Simulation summary

Q: What does DFT-HSE06 give for the (11-20) surface of Sr2TeBr2 in P-3m1 (9.5 Å film)?
A: The electron affinity (EA) is 2.0 eV.

Q: What does DFT-r2SCAN give for the (001) surface of Ca3VN3 in Cmcm (7.5 Å film)?
A: The electron affinity (EA) is 2.8 eV.